First-principles data

Within SOGGA, BaSi2 in P4332 (+2.4% biaxial strain in the (001) plane) is found to have a lowest zone-center optical phonon frequency (negative if imaginary) of 54.16 1/cm.

gamma-InSe was studied in PET-OMat-S+D3(BJ) (machine-learned potential), where its lowest zone-center optical phonon frequency (negative if imaginary) equals 39.27 1/cm.

GePbS6Se2Zr2 in Cm (under 6 GPa) was studied in r²SCAN+D3(BJ), where its lowest zone-center optical phonon frequency (negative if imaginary) equals 46.70 1/cm.

Within SevenNet-0 (machine-learned potential), AcAgHP in P4/nmm (under +3.6% shear between [100] and [001]) is found to have a lowest zone-center optical phonon frequency (negative if imaginary) of 54.98 1/cm.

Within DFT-PBEsol, In4Al3As2Sb5 in R3m is found to have a lowest zone-center optical phonon frequency (negative if imaginary) of 22.69 1/cm.

Au5Tl in Cmmm was studied in DFT-PBEsol, where its lowest zone-center optical phonon frequency (negative if imaginary) equals 39.93 1/cm.

BeMg3Te4 in Cm (-0.5% uniaxial deformation along [010]) was studied in DFT-PBEsol, where its lowest zone-center optical phonon frequency (negative if imaginary) equals 36.61 1/cm, its ε_∞ (isotropic average) equals 6.160 and its mean long-wavelength refractive index equals 2.482.

Al2BiLaO6 in R3 (+2% equibiaxial strain in (0001)) was studied in DFT-r2SCAN, where its lowest zone-center optical phonon frequency (negative if imaginary) equals 72.14 1/cm, its ε_∞ (isotropic average) equals 5.001, its mean long-wavelength refractive index equals 2.236 and its n_e − n_o equals -0.047.

ordered Mg0.5Zn0.5Zr in P4/mmm was studied in DFT-HSE06, where its lowest zone-center optical phonon frequency (negative if imaginary) equals 58.25 1/cm.

Within r²SCAN+D3(BJ)-ATM, calcium titanate-type Al2MgO4 (+1% uniaxial deformation along [001]) is found to have a lowest zone-center optical phonon frequency (negative if imaginary) of 120.8 1/cm, an ε_∞ (isotropic average) of 3.086 and a mean long-wavelength refractive index of 1.757. When unstrained Al2MgO4 (Fd-3m) is measured, the electronic permittivity is 3 (square of refractive index). When unstrained Al2MgO4 (spinel, Fd-3m) is measured, the refractive index is 1.718 (at 589 nm).

Within DFT-HSE06, Ni2SnZr2 in Cmmm is found to have a lowest zone-center optical phonon frequency (negative if imaginary) of 91.69 1/cm.

In4Sb3P in Cm (on the lattice of In4As3P) was studied in DFT-PBEsol, where its lowest zone-center optical phonon frequency (negative if imaginary) equals -25.99 1/cm.

As3Ga2In4P3 in P3m1 was studied in DFT-r2SCAN, where its lowest zone-center optical phonon frequency (negative if imaginary) equals 32.74 1/cm, its average κ_L at 300 K equals 17.34 W m-1 K-1, its lattice thermal conductivity perpendicular to the c axis at 300 K equals 19.43 W m-1 K-1 and its average lattice thermal conductivity of the isotopically pure crystal at 300 K equals 17.45 W m-1 K-1.

Within DFT-r2SCAN, Pb4S5Sn in C2/m is found to have a lowest zone-center optical phonon frequency (negative if imaginary) of -40.94 1/cm.

Within DFT-HSE06, C3MoZr2 in P3m1 is found to have a lowest zone-center optical phonon frequency (negative if imaginary) of 72.36 1/cm.

K3Nb2O8Y in P-3m1 was studied in DFT-r2SCAN, where its lowest zone-center optical phonon frequency (negative if imaginary) equals -27.00 1/cm, its ε_∞ (isotropic average) equals 3.058, its mean long-wavelength refractive index equals 1.749 and its n_e − n_o equals 0.033.

Within DFT-PBEsol, Ag2S4SiSr in I222 is found to have a lowest zone-center optical phonon frequency (negative if imaginary) of 51.69 1/cm.

Within DFT-r2SCAN, Ag2Au in C2/m (-2.25% equibiaxial strain in (001)) is found to have a lowest zone-center optical phonon frequency (negative if imaginary) of 46.03 1/cm.

Within DFT-r2SCAN, Ge4MgO9 in C2 is found to have a lowest zone-center optical phonon frequency (negative if imaginary) of -81.43 1/cm, an ε_∞ (isotropic average) of 3.309 and a mean long-wavelength refractive index of 1.819.

Within DFT-PBEsol, AgS2Sc in P3m1 is found to have a lowest zone-center optical phonon frequency (negative if imaginary) of 60.42 1/cm, an ε_∞ (isotropic average) of 8.920, a mean long-wavelength refractive index of 2.987 and a n_e − n_o of 0.093.

stannite Cu2GeSe4Zn (+2% equibiaxial strain in (001)) was studied in MACE-MPA-0 (machine-learned potential), where its lowest zone-center optical phonon frequency (negative if imaginary) equals 61.17 1/cm.

ordered Cd0.5Hg0.5Se0.5Te0.5 in Pm (+1.6% uniaxial deformation along [001]) was studied in MACE-MPA-0 (machine-learned potential), where its lowest zone-center optical phonon frequency (negative if imaginary) equals 22.62 1/cm.

In4SiO8 in C2/m was studied in DFT-r2SCAN, where its lowest zone-center optical phonon frequency (negative if imaginary) equals -285.0 1/cm, its ε_∞ (isotropic average) equals 3.990 and its mean long-wavelength refractive index equals 1.998.

Within DFT (LDA), AsCs2Rb in Fm-3m is found to have a lowest zone-center optical phonon frequency (negative if imaginary) of 51.93 1/cm.